According to r2SCAN meta-GGA, ScRh2PtB in P4/mmm has a nearest neighbours (Pt–B) of 2.06 Å, a nearest neighbours (Rh–B) of 2.06 Å and a nearest neighbours (Sc–Rh) of 2.92 Å.

According to r2SCAN meta-GGA, Y7CoSe5 in Cmc2_1 has a nearest neighbours (Y–Se) of 2.80 Å and a nearest neighbours (Y–Co) of 2.88 Å.

At the r2SCAN meta-GGA level, Sc2NiP in P2_1/m shows a nearest neighbours (Ni–P) of 2.32 Å and a nearest neighbours (Sc–Ni) of 2.65 Å.

According to r2SCAN meta-GGA, SrCa2Rh in Pnma has a nearest neighbours (Ca–Rh) of 2.91 Å and a nearest neighbours (Sr–Rh) of 2.98 Å.